We ran r²SCAN (our DFT code, on a learned potential's structure) on a Σ17(410) grain boundary in Cu with its roomy atom taken out and S for its tight atom and found that its area-specific resistance is 0.758 fΩ m².
When a Σ13(134) grain boundary in Mo is calculated with LDA (SIESTA, unrelaxed, basis: single-ζ polarised, mesh ang: 28, reach ang: 9, transmission mesh ang: 130), the area-specific resistance is 0.703 fΩ m².
We ran r²SCAN (our DFT code, mesh ang: 32, transmission mesh ang: 130) on the Σ5(310) grain boundary of Co doped interstitially with S at site 1 and found that its area-specific resistance is 1.225 fΩ m².
When a Σ = 5 (310) CSL boundary in Cu containing one loose-site vacancy per 2-fold cell is calculated with r²SCAN (CP2K, on a learned potential's structure, f shell: True, mesh ang: 28, transmission mesh ang: 130), the area-specific resistance is 0.251 fΩ m².
When a (112̄3) GB in ruthenium missing its loosely packed atom is calculated with LDA (CP2K, on a learned potential's structure), the area-specific resistance is 0.753 fΩ m².
When a Σ11(332) grain boundary in W with P in hole 2 and F in hole 3 is calculated with LDA (CP2K, on a learned potential's structure), the area-specific resistance is 1.737 fΩ m².
We ran r²SCAN (CP2K, on a learned potential's structure, transmission mesh ang: 130) on a Σ7(123) grain boundary in Mo with C in hole 1 and found that its area-specific resistance is 0.848 fΩ m².
When Co Σ9(221) GB (2× cell) + S_i (site 1) + O_Co (tight site) is calculated with r²SCAN (our DFT code), the area-specific resistance is 1.252 fΩ m².
We ran LDA (CP2K, on a learned potential's structure, mesh ang: 28, transmission mesh ang: 130) on a Σ5(310) grain boundary in Mo with C in hole 1 and C in hole 3 and S for its roomy atom and S for its tight atom, in a 3-fold cell and found that its area-specific resistance is 1.245 fΩ m².
We ran r²SCAN (our DFT code, on a learned potential's structure) on a (21-30) grain boundary in Ru with C in hole 2 and found that its area-specific resistance is 0.7 fΩ m².
When a (11-21) grain boundary in Ru with S in hole 1 and O in hole 3 is calculated with r²SCAN (CP2K, on a learned potential's structure, mesh ang: 28, transmission mesh ang: 130), the area-specific resistance is 0.979 fΩ m².
We ran r²SCAN (our DFT code, on a learned potential's structure, cutoff ev: 500, lead ang: 28, mesh ang: 28, transmission mesh ang: 130) on a Σ3(111) grain boundary in Ir with Si for its roomy atom, in a 2-fold cell and found that its area-specific resistance is 0.8 fΩ m².